gaseous GeF4(thf), name: tetrafluoro(tetrahydrofuran)germanium by ωB97M-V//ωB97X-D3(BJ) => Ge 4s weight in the excess-electron MO of the fragmented anion 38 %, F 2p weight in the excess-electron MO of the fragmented anion 35 %, Ge 4p weight in the excess-electron MO of the fragmented anion 20 %, fraction of the fragmented anion's excess-electron orbital lying outside the occupied free-atom shells 5 %, root-mean-square (RMS) radius of the attached electron's orbital in the fragmented anion 1.7 Å